Calculated properties

Crystal & System & Theory & Remark & Stable charge with the Fermi level at the VBM of amorphous InGaZn4O7 [e] & Stable charge with the Fermi level at the CBM of amorphous InGaZn4O7 [e] \\
\hline
hafnium on the zinc site with added hydrogen near the interface of a-Al2O3 on a-InGaZn4O7 & 2.3 Å into the amorphous InGaZn4O7 from interface 1 & HISS & one site in one model; shallow levels aren't counted & 3 & 1 \\